Simulation summary

* orthorhombic Fe₅La₂B₄ in Fmmm: DFT-r2SCAN worst-axis ρ_0λ 42.0 ×10⁻¹⁶ Ω m², spin polarization of the current 6 %
* orthorhombic AgYCaTe₂S in Cmcm: r²SCAN+rVV10 silver 4d occupation number per atom 9.8, centre of gravity of the occupied Ag 4d states with respect to the top of the valence band -4.52 eV, yttrium 4d occupation number per atom 1.9, tellurium 5s occupation number per atom 1.8, centre of gravity of the occupied Te 5s states with respect to the top of the valence band -10.84 eV, tellurium 5p occupation number per atom 4.9
* monoclinic C₈H₁₈N₂O₉ in P2/c: r²SCAN+rVV10 nitrogen 2p occupation number per atom 3.9, centre of gravity of the occupied N 2p states with respect to the top of the valence band -6.49 eV
* triclinic Hg₂CuSrF₈ in P-1: DFT-r2SCAN energy above hull (E_hull) 40 meV/atom, cohesive energy (E_coh) 3.43 eV per atom, density ρ 6.79 g cm⁻³, ΔH_f (incl. SOC) -2.284 eV per atom
* monoclinic GaCa₂SbP in P2₁/m: DFT-HSE06 calculated E_gap 0.00 eV
* tetragonal CuRb₂Cl₂F₂ in I4/mmm: r²SCAN+U energy above hull (E_hull) 54 meV/atom, density ρ 3.78 g cm⁻³
* monoclinic MnMgP₂O₇ in C2: GW (G0W0 from r²SCAN) calculated min. direct gap 7.32 eV, calculated E_g (with SOC) 7.32 eV, Z factor at the valence band edge 0.80, spectral weight of the quasiparticle peak at the CBM 0.81
* orthorhombic CoCrNb in Imma: DFT-r2SCAN L* 83, CIELAB a* (+ red, − green) 0.00, CIELAB b* 2, CIE 1976 a,b chroma 2
* monoclinic Sc₃CS₂ in C2/m: DFT-r2SCAN scandium 3d occupation number per atom 1.8, carbon 2p occupation number per atom 3.5, C 2p-band center vs. E_F (occupied states) -2.61 eV, sulfur 3p occupation number per atom 4.8, S 3p-band center vs. E_F (occupied states) -5.10 eV
* orthorhombic LiCs₂As in Cmcm: DFT-HSE06 calculated E_gap 1.54 eV
* orthorhombic Ag₂CuLa₂ in Amm2: DFT-r2SCAN real part of the relative permittivity at 633 nm -8.8, imaginary part of the dielectric function at 633 nm 9.4
* monoclinic Au₆Cu₂Pt in C2/m: DFT-r2SCAN L* 81, CIELAB a* (+ red, − green) 1, CIELAB b* 7, CIE 1976 a,b chroma 7
* In3Te in I4/mmm: r²SCAN+rVV10 average Bader charge of In 0.26 e, average Bader charge of Te -0.77 e
* CrF5 in Pnma: r²SCAN+U+rVV10 atomic volume 13.4 A^3/atom
* BiMnPa2O8 in I-4: DFT-r2SCAN magnitude of the Mn spin magnetic moment with spin-orbit coupling 3.26 μ_B, total m_s (with SOC) 4.00 μB per formula unit
* tetragonal Ga₄AuAg₃La₂ in P-4m2: DFT-r2SCAN atomic volume 21.1 A^3/atom
* monoclinic TiCrF₅ in C2/m: r²SCAN+U atomic volume 14.4 A^3/atom
* rhombohedral Ni₈Mg₃La in R3m: DFT-r2SCAN E_f -0.19 eV per atom
* orthorhombic AgB₃O₅ in Pna2₁: DFT-r2SCAN E_f -2.19 eV per atom
* rhombohedral Au₂RhMg₄ in R-3m: DFT-r2SCAN interband imaginary permittivity ε″ at 0.5 eV 44, interband imaginary permittivity ε″ at 0.75 eV 42, interband imaginary permittivity ε″ at 1 eV 28, interband imaginary permittivity ε″ at 1.25 eV 23, interband imaginary permittivity ε″ at 1.5 eV 25, interband imaginary permittivity ε″ at 2 eV 18
* tetragonal PtIrFeNb in I-4m2: DFT-r2SCAN plasma energy 5.36 eV, Fermi-surface rms average of v_F 5.57 ×10⁵ m/s, resistivity–mean free path product (ρλ) 10.5 ×10⁻¹⁶ Ω m², lowest free-carrier plasma energy 5.31 eV, maximum Drude plasma frequency 5.46 eV, ρ × λ (best axis) 10.5 ×10⁻¹⁶ Ω m²
* orthorhombic BiCaO₃ in Pnma: DFT-r2SCAN atomic volume 14.8 A^3/atom
* tetragonal In₂CaBa₂O₆ in I4/mmm: DFT-r2SCAN electron effective mass for density of states calculations 0.37 mₑ, effective density of states in the conduction band at 300 K 5.6e+18 per cm³, E_CB2 − E_CB1 1.86 eV, valence-band hole effective mass 1.0 mₑ, m_dh* 2.0 mₑ, N_v at 300 K 6.9e+19 per cm³
* KAg2ZnF5 in Immm: DFT-r2SCAN fluorine 2p occupation number per atom 5.8, centre of gravity of the occupied F 2p states with respect to the top of the valence band -3.56 eV